Q: What does r2SCAN + one-dimensional multiphonon theory with HSE06 coupling give for a defect pair of a calcium substitutional on gallium and a gallium vacancy in wurtzite gallium(III) nitride (space group #186) (spin magnetic moments of 2 and 1 μB in charge states +2 and +1, respectively) (remark: the same atoms are lower as another defect; one charge would lose its carrier to a band; such values missed their lab check badly, and real capture can be far faster)?
A: The direct multiphonon hole capture cross-section at room temperature, charge state +1 is 8e-21 cm².

Task: estimate the HISS + one-dimensional multiphonon theory with HSE06 coupling result for a defect pair of an aluminum substitutional on silicon and an oxygen vacancy in alpha-quartz silicon dioxide (total spin moment of 0 μB in the +1 charge state and 1 μB in the 0 charge state, with a metastable structure in the +1 charge state) (remark: it has rearranged away from the named sites; one charge is never the lowest (negative U); the carrier changes its orbital on the way; one vibration describes it poorly; depends on where the coupling is taken; such values missed their lab check badly, and real capture can be far faster).
Answer: direct multiphonon hole capture cross-section at room temperature, charge state 0 2.2e-18 cm²

Q: What does DD-r2SCAN + one-dimensional multiphonon theory with HSE06 coupling give for N on O's site in HfO2 (space group Pca21) (on the O site with 4 Hf neighbours at a mean 2.18 Å, net spin 0 μB at charge +5 and 1 μB at charge +4, in a metastable form at charge +5) (remark: it has rearranged away from the named sites; a lower electronic state was found; one charge is never the lowest (negative U); an unsure charge correction; a lower structure may be missing; the repulsion is overstated; such values missed their lab check badly, and real capture can be far faster)?
A: The direct multiphonon hole capture cross-section at room temperature, charge state +4 is 2.4e-23 cm².

Task: estimate the HSE06 + one-dimensional multiphonon theory result for a defect pair of a substitutional zinc dopant and the cobalt interstitial in diamond cubic elemental silicon (spin magnetic moments of 1 and 2 μB in charge states 0 and -1, respectively) (remark: the spin is unsure; the carrier changes its orbital on the way; from an extrapolated curve; other routes probably dominate; such values missed their lab check badly, and real capture can be far faster).
Answer: direct MPE electron capture cross section at room temperature (initial charge 0) 1.6e-24 cm², direct MPE electron capture cross section at 450 K (initial charge 0) 1.9e-22 cm² and electron trapping coefficient at room temperature via direct multiphonon emission, trap charge state 0 prior to capture 3.3e-17 cm³/s